Calculated properties

ωB97X-D3(BJ) gives the gas-phase ligand-exchange TS for TiF4 + SiCl4 → TiClF3 + SiCl3F (on the singlet potential energy surface) a Si-F distance (forming bond) of 1.77 Å and a Si-F Mayer bond order (forming bond) of 0.69.

ωB97X-D3(BJ) predicts that gaseous SiF3Br (name: bromotrifluorosilane) has a Si-F distance (center to ligand) of 1.573 Å, a Si-Br distance of 2.159 Å, a Br-Si-F angle of 110 degrees and a F-Si-F angle of 108 degrees.

B3LYP-D4/C-PCM predicts that the second intermediate in the aqueous cleavage of the Si-F bond of Si(OH)3-F by water (helped by F⁻) (3 further explicit waters, etchant at 1 mol/L, associative path; at this point: adduct) has a Si-F distance (bond to the leaving group) of 1.753 Å.

ωB97X-D3(BJ) gives gaseous SiF(OMe) (name: fluoro(methoxo)silicon) a Si-F distance of 1.627 Å, a Si-O distance of 1.629 Å and a F-Si-O angle of 102 degrees.